Simulation summary

r2SCAN+rVV10 predicts that tetragonal gold manganese antimonide (Au₅Mn₂Sb) [I4/mmm] (remark: doubtful: it includes the strain energy of another functional's geometry) has an energy of formation of -0.13 eV/atom.
HSE06 predicts that SrPdAgAsSb [P4/nmm] (on the lattice of SrPdCuAsSb) has a computed band gap of 0.00 eV.
HSE06 predicts that monoclinic Ga₄CdSb₄Se [Cm] has a volume of 28.9 Å³/atom.
evGW@r2SCAN gives HfSn4S4Se6 [P3m1] (-1% biaxial strain in the (0001) plane) a computed band gap of 1.31 eV.
r2SCAN predicts that orthorhombic Sn₃Pt₂IrRu₃Ti₃ [Imm2] (uniaxial strain ∥ [100]: +2.25%, transverse dimensions constant) has an energy relative to the unstrained cell of 7.019 meV/atom and a uniaxial stress, positive in tension of 6.191 GPa.
r2SCAN predicts that cubic chromium indium phosphide (Cr₆InP) [Pm3̄] has an energy of formation of 0.25 eV/atom.
PBEsol gives monoclinic La₃Cu₂Zn₄ intermetallic [C2/m] a volume of 20.8 Å³/atom.
HSE06 predicts that orthorhombic hafnium gallium boride (HfGaB₄) [Immm] has a density of states within about 0.2 eV of the Fermi level of 0.141 states/eV per atom.